Simulation summary

[HSE06 on r2SCAN geometries] indium zinc oxide (amorphous, 1 In per 5 Zn), Zn atom (bonded to 4 O; to 5 O without the defect; 3.94 Å from the defect) at an O vacancy (charge 0; the missing O was bonded to 1 In and 4 Zn; nearest metals Zn at 1.7 Å, Zn at 1.7 Å, In at 2.3 Å, Zn at 2.3 Å and Zn at 2.4 Å) (remark: such values missed their lab check; a learned potential made the glass; it may ionize in a larger cell): QCC C_Q for Zn-67 = -12.6 MHz